When GdCrGe3 (P63/mmc) is calculated with WC, the magnetic moment is 1.6 μB per atom.
We ran MS2 on RhCo (P-6m2) (under biaxial strain of +2% in the (0001) plane) and found that its magnetic moment is 1.4 μB per atom.
We ran DFT-r2SCAN on CrVO3F2 (Cmcm) and found that its magnetic moment is 0.4 μB per atom.
We ran DFT (LDA) on RuCoNi (I4mm) (remark: doubtful) and found that its magnetic moment is 0.3 μB per atom.
We ran DFT-PBE on Zr5MnSb9 (P4/n) and found that its magnetic moment is 0.0 μB per atom.
We ran DFT-PBE on RuNbO4 (Cmmm) (at 15 GPa) and found that its magnetic moment is 0.0 μB per atom.
When SbMnO3 (P63/mmc) is calculated with DFT-r2SCAN, the magnetic moment is 0.8 μB per atom.
We ran DFT (LDA) on Co2FeTl (Fm-3m) (cell parameters taken from Co2FeAl) and found that its magnetic moment is 1.2 μB per atom.
We ran DFT (LDA) on CrBiMoSb3 (Pm) (+2.4% uniaxial strain along [100]) and found that its magnetic moment is 0.5 μB per atom.
When HfZrVN3 (Imm2) (-2% biaxial strain in the (001) plane) is calculated with DFT-PBEsol, the magnetic moment is 0.1 μB per atom.
When TiNiAl2 (Fm-3m) (pressure: 4.5 GPa) is calculated with DFT-r2SCAN (remark: doubtful), the magnetic moment is 0.5 μB per atom.
When Ru2FeV (Fm-3m) is calculated with DFT-r2SCAN, the magnetic moment is 1.2 μB per atom.